Simulation summary

Q: What does HSE06 on r2SCAN+rVV10 geometries give for Hf0.5Zr0.5O2 with vanadium on 12.5% of its cation sites and charge-compensating vacancies on 3.12% of its cation sites, in the polar orthorhombic Pca2_1 phase (fully relaxed at zero stress, one Zr14Hf13V4O64 special quasirandom structure, uniform switching path that exchanges the polar and spacer layers)?
A: The calculated band gap (at the transition state) is 3.13 eV.

Q: What does HSE06 give for tetragonal (P42/nmc) HfO2 with Si on 12.5% of the cation sites (stress-free, one quasi-random Hf28Si4O64 cell) (remark: not checked against measurements; the tetragonal cell is distorted, and is tetragonal only on average)?
A: The calculated band gap (counting any defect levels) is 5.72 eV.